r2SCAN with half a core hole gives an O atom (neighbours Ga at 1.85 Å (which has 4 O), Zn at 1.93 Å (4 O), In at 2.11 Å (5 O), Zn at 2.41 Å (5 O)) in InGaZnO4 (amorphous, low density, 5.53 g/cm³) (defect-free, quenched sample 2, 1 eV broadening, energy scale calibrated to ZnO's measured peak) (remark: not checked against measurements; a learned potential made the glass) a peak cross-section of the O K-edge absorption (1st of 2 peaks) of 1.03 Mb and a peak cross-section of the O K-edge absorption (2nd of 2 peaks) of 1.19 Mb.

r2SCAN with half a core hole predicts that an O atom (of a hydroxyl; neighbours Ga at 2.04 Å (which has 5 O), In at 2.09 Å (6 O); H at 0.982 Å; 0.98 Å from the defect) at interstitial H (charge +1; as a hydroxyl; nearest metals In at 2.7 Å, Ga at 2.7 Å, In at 2.7 Å, Ga at 2.8 Å and In at 2.9 Å) in amorphous In-Ga oxide (In:Ga = 1:1) (1 eV broadening, energy scale calibrated to ZnO's measured peak) (remark: not checked against measurements; a learned potential made the glass; includes a lasting rearrangement of the glass) has a peak cross-section of the O K-edge absorption (1st of 4 peaks) of 0.43 Mb, a peak cross-section of the O K-edge absorption (2nd of 4 peaks) of 0.68 Mb, a peak cross-section of the O K-edge absorption (3rd of 4 peaks) of 1.38 Mb and a peak cross-section of the O K-edge absorption (4th of 4 peaks) of 1.10 Mb.